DFT results

1. cobalt monoboride [Pnma]: PBEsol+DMFT max. long-lived d moment (PM state) 0.057 μB, largest instantaneous d-electron local moment 1.404 μB, ratio of the quasiparticle effective mass to the band mass 1.285
2. PdCuAsS [P4/nmm]: PBEsol+DMFT max. long-lived d moment (PM state) 0.022 μB, largest instantaneous d-electron local moment 0.847 μB, ratio of the quasiparticle effective mass to the band mass 1.020
3. V2Al3 [P4/m]: PBEsol+DMFT max. long-lived d moment (PM state) 0.357 μB, largest instantaneous d-electron local moment 1.903 μB, ratio of the quasiparticle effective mass to the band mass 1.359
4. Zr2Ti2PbAs [I4mm], on the lattice of Zr2Ti2PbSb: PBEsol+DMFT max. long-lived d moment (PM state) 0.388 μB, largest instantaneous d-electron local moment 1.690 μB, ratio of the quasiparticle effective mass to the band mass 1.306
5. ordered MnAl0.5In0.5 [P4/mmm]: PBEsol+DMFT max. long-lived d moment (PM state) 3.184 μB, largest instantaneous d-electron local moment 3.406 μB
6. Mn4Al3Si [P4/mmm], +2.25% biaxial strain in the (001) plane, other dimensions held: PBEsol+DMFT max. long-lived d moment (PM state) 2.240 μB, largest instantaneous d-electron local moment 2.745 μB
7. Ti3C2Ge [P63/mmc], -1.6% biaxial strain in the (0001) plane: PBEsol+DMFT max. long-lived d moment (PM state) 0.087 μB, largest instantaneous d-electron local moment 1.545 μB, ratio of the quasiparticle effective mass to the band mass 1.093
8. Ti4Al3 [P6/mmm]: PBEsol+DMFT max. long-lived d moment (PM state) 0.139 μB, largest instantaneous d-electron local moment 1.655 μB, ratio of the quasiparticle effective mass to the band mass 1.190
9. Pd2AgGa [P4/mmm]: PBEsol+DMFT max. long-lived d moment (PM state) 0.009 μB, largest instantaneous d-electron local moment 0.680 μB, ratio of the quasiparticle effective mass to the band mass 1.017
10. WCrO4 [Immm]: PBEsol+DMFT max. long-lived d moment (PM state) 2.895 μB, largest instantaneous d-electron local moment 3.063 μB
11. FeC2N2S2 [C2/m], +1.5% uniaxial strain along [100]: PBEsol+DMFT (remark: not the ground state) max. long-lived d moment (PM state) 3.768 μB, largest instantaneous d-electron local moment 3.808 μB
12. PdNO2Br6 [Cmmm], at 1.5 GPa: PBEsol+DMFT max. long-lived d moment (PM state) 0.023 μB, largest instantaneous d-electron local moment 0.984 μB, ratio of the quasiparticle effective mass to the band mass 1.002